Calculations on the Vac_N–Vac_B center in BN (space group No. 216) (charge -1, spin 1/2, about Cs symmetry, nucleus: B with 4 N at 1.51 to 1.59 Å, 1.51 Å from the atom with the most spin) with HSE06 yield a nuclear quadrupole coupling constant of ¹¹B of 0.48 MHz, a η_Q of 0.64, a ∫(ρ↑ − ρ↓) dV over the atom's Voronoi cell of -0.008 electrons, a local s-channel spin population (PAW-sphere projection) of -0.004 electrons and a p-projected spin magnetization within the atom's PAW sphere of -0.013 electrons.